* Cs3Ac3USe8 in R-3m: r2SCAN+rVV10 E_hull 33 meV atom⁻¹, cohesive energy of the solid 4.74 eV atom⁻¹, theoretical density 5.46 g/cc
* Mg(SCN)₂·4H₂O in P2₁/c, monoclinic: r2SCAN+rVV10 Mg NQCC (absolute value) 5.31 MHz, highest pure quadrupole resonance frequency of magnesium 1.46 MHz, principal component of the electric field gradient at the carbon site -3.37 ×10²¹ V/m², electric field gradient asymmetry η at the carbon nucleus 0.04, principal component of the electric field gradient at the sulfur site 21.5 ×10²¹ V/m², electric field gradient asymmetry η at the sulfur nucleus 0.12
* GeNb₂Te₄ in P2₁/c, monoclinic: r2SCAN+rVV10 elastic stiffness constant C11 138 GPa, elastic stiffness constant C12 36.9 GPa, elastic stiffness constant C13 9.4 GPa, elastic stiffness constant C22 142 GPa, elastic stiffness constant C23 12.6 GPa, elastic stiffness constant C33 35.6 GPa
* YHfCo₂ in P4/mmm, tetragonal: r2SCAN volume magnetization μ0M 0.22 T, spin polarization P at the Fermi energy 47 %
* BaIrSn in P2₁/c, monoclinic: r2SCAN principal component of the electric field gradient at the barium site -5.99 ×10²¹ V/m², electric field gradient asymmetry η at the barium nucleus 0.83, Ba NQCC (absolute value) 34.2 MHz, highest pure quadrupole resonance frequency of barium 19.0 MHz, principal component of the electric field gradient at the tin site 24.9 ×10²¹ V/m², electric field gradient asymmetry η at the tin nucleus 0.80
* ZnPtF₆ in P-31c, trigonal: r2SCAN shifted to the HSE06 gap photon energy at which the direct absorption coefficient reaches 1 μm⁻¹ 4.58 eV, computed offset of the absorption onset above the band gap 0.25 eV, photon energy at which the direct absorption coefficient reaches 10 μm⁻¹ 4.84 eV, direct absorption coefficient at 589 nm 0.00 per μm, ideal solar cell efficiency η (thickness L = 0.5 μm, direct absorption) 0.0 %
* half-Heusler YPdSb in F-43m: r2SCAN nearest-neighbour bond length d(Pd–Sb) 2.85 Å, nearest-neighbour bond length d(Y–Pd) 2.85 Å
* TiPd₉Al₂ in P4/mmm, tetragonal: r2SCAN shear modulus 66.5 GPa, Young's modulus of elasticity 178 GPa, Poisson ratio (ν) 0.34, theoretical density 10 g/cc, bulk modulus 186 GPa, AU 1.4
* Cs3CaNp3S8 in R-3m: r2SCAN+rVV10 degree of transport spin polarisation 100 %
* Sc₂IrPdIn₄ in Amm2, orthorhombic: r2SCAN plasma frequency 3.71 eV, rms electron group velocity at EF 4.59 ×10⁵ m/s, resistivity–mean free path product (ρλ) 17.4 ×10⁻¹⁶ Ω m², lowest Drude plasma frequency 3.08 eV, largest principal plasma frequency 4.33 eV, best-axis ρλ 13.4 ×10⁻¹⁶ Ω m²
* LaCo3Sn2 in P63/mmc: r2SCAN net spin moment 0.00 μB per atom
* BaInCr₂O₈ in P-3, trigonal: r2SCAN Curie point 69 K, MFA critical temperature Tc 92 K, Curie–Weiss temperature 92 K, magnon bandwidth W 151 meV